Simulation summary

Formula & Space group & Theory & Magnetic moment [μB/atom] \\
\hline
Fr₂RuO₂F₄ & C2/m & DFT-r2SCAN & 0.00 \\
K₂EuIrO₆ & Fm3̄m & DFT-r2SCAN & 0.00 \\
Co2TaSe3 & P21/m & r2SCAN+rVV10 & 0.00 \\
NaGdCoWO₆ & P2₁ & r2SCAN+U & 0.00 \\